InGaZnO₄ in a low-density amorphous state at 5.24 g/cm³, O atom (bonded to 3 In; to 4 In without the defect; 3.52 Å from the defect) at an O vacancy (charge +2; the missing O was bonded to 3 In and 1 Zn; nearest metals In at 2.4 Å, In at 2.6 Å, Zn at 2.8 Å, In at 3.2 Å and Zn at 3.3 Å)
functional: LAK on r2SCAN geometries
remark: such values missed their lab check; a learned potential made the glass; includes a lasting rearrangement of the glass; the sign means little, as η is near 1
¹⁷O quadrupolar coupling constant C_Q: -3.73 MHz

amorphous Ga-Zn oxide (Ga:Zn = 1:5), O atom (neighbours Zn at 1.96 Å (which has 4 O), Zn at 1.97 Å (4 O), Zn at 1.99 Å (3 O), Zn at 2.02 Å (5 O); 2.98 Å from the defect) at interstitial H (charge -1; as H on metal; nearest metals Zn at 1.7 Å, Zn at 1.8 Å, Zn at 2.6 Å, Zn at 3.3 Å and Zn at 3.3 Å)
functional: r2SCAN
remark: such values missed their lab check; a learned potential made the glass; usually not the lowest form at this charge
¹⁷O quadrupolar coupling constant C_Q: 2.74 MHz
EFG asymmetry parameter η: 0.54